DFT results

Crystal; Space group; Case; measured; Functional; Remark; Result
orthorhombic CuMn2S3(112) slab; Ibam; -; -; r2SCAN meta-GGA; -; γ_surf 0.59 J/m2
BaKr2F6; C2/m; (110) surface; -; r2SCAN meta-GGA; -; γ_surf 0.16 J/m2
tetragonal Zr2Ir2SbAs; P-4m2; -; -; r2SCAN meta-GGA; -; calculated electronic band gap 1.11 eV
orthorhombic BrF3; Cmc21; -; -; r2SCAN+rVV10; -; formation energy from the elements -0.96 eV atom⁻¹
tetragonal FeCo4; I4/m; -; -; r2SCAN with spin-orbit coupling in second variation; -; orbital moment mL of the most magnetic atom calculated with r²SCAN 0.043 μB
orthorhombic NiAl5O6(OH)6; Pmc21; -; -; r2SCAN+U; the magnetic order is undecided; total magnetic moment per atom 0.04 μB per atom
hexagonal Hf2TeSe(10-10) slab; P-6m2; -; -; r2SCAN meta-GGA; -; γ_surf 1.24 J/m2
monoclinic LaGeO2(PO4); P21/c; -; -; r2SCAN meta-GGA; -; volume per atom 12.5 Å³/atom
tetragonal Mn2FeGe; P4/mmm; -; -; r2SCAN meta-GGA; -; compression modulus 108 GPa
orthorhombic CsSrI3; Cmcm; -; CsSrI3 (Cmcm): density = 4.25 g/cm³ (single crystal, Eu-doped); SCAN; -; density 4.20 g/cm³
YZn2MoO6; P21/c; -; -; r2SCAN meta-GGA; -; volume per atom 13.3 Å³/atom
CuBeSCl; R3m; -; -; r2SCAN meta-GGA; -; formation energy from the elements -0.90 eV atom⁻¹